First-principles data

formula & symmetry & case & functional & remark & result \\
\hline
polar orthorhombic HfO$_2$ & Pca2$_1$ & substitutional Y on the Hf site complexed with substitutional La on the Hf site, charge -1, spin 1/2, about C1 symmetry, nucleus: O with 1 O at 2.12 Å, 3 Hf at 2.18 to 2.23 Å and 1 Y at 2.40 Å, 2.12 Å from the atom with the most spin & r2SCAN on HSE06 geometries & this charge is never the stable one; the electron may be partly the host's own; in a test radical the isotropic part was over 25% off the all-electron value & ¹⁷O isotropic hyperfine coupling constant -76.8 MHz; ¹⁷O anisotropic hfi parameter (A∥ − a)/2 -56.6 MHz \\
corundum (Al$_2$O$_3$) & - & substitutional Ru on the Al site, charge +1, spin 1, about C1 symmetry, nucleus: O with 3 Al at 1.85 to 2.00 Å and 1 Ru at 1.96 Å, 1.96 Å from the atom with the most spin & HSE06 & - & ¹⁷O isotropic hyperfine coupling constant -3.65 MHz; ¹⁷O anisotropic hfi parameter (A∥ − a)/2 -6.37 MHz; oxygen-17 quadrupole coupling constant (QCC) -3.74 MHz; η$_{EFG}$ 0.55; spin-up minus spin-down electron count in the atom's Voronoi cell 0.065 electrons; s contribution to the site's PAW-sphere spin magnetisation 0.001 electrons \\